Formula & Case & Method & Remark & Result \\
\hline
α-cristobalite SiO$_{2}$(101) surface with 4.9 single silanols/nm² & etch step (*O)3SiF + HF(g) + MeOH(g) → (*O)2SiF2 + *OH + CH3OH(g) (HF breaking the Si-O back bond, with MeOH as the proton's relay), supercell cross-section 1.63 nm² & r²SCAN+rVV10 & - & length of the new Si-F bond in the product 1.58 Å; length of the new O-H bond in the product 0.97 Å \\
amorphous InGaZnO4 of low density (4.75 g/cm³) & O atom (bonded to 1 In, 1 Ga and 1 Zn; 3.61 Å from the defect) at an O vacancy holding two H (charge 0; as two H on metals; the missing O was bonded to 1 Ga and 2 Zn; nearest metals Ga at 1.8 Å, Zn at 2.0 Å, Zn at 2.8 Å, In at 2.9 Å and Ga at 3.7 Å) & r²SCAN & not checked against measurements; a learned potential made the glass; with the core hole its sign may differ & initial-state O 1s binding-energy shift (relative to its element's mean in the defect-free film) -0.40 eV; initial-state O 1s binding-energy shift (relative to the same atom without the defect) 0.09 eV \\